Formula & Symmetry & Case & Functional & Theoretical minimum direct energy gap [eV] & experimental value \\
\hline
SnO2 & No. 137 & - & WC & 0.643 & SnO2 (P42/mnm): band gap 3.5 eV (approximate) \\
Sn2SSe3 & No. 156 & at 1.5 GPa & HSE06 & 1.561 & - \\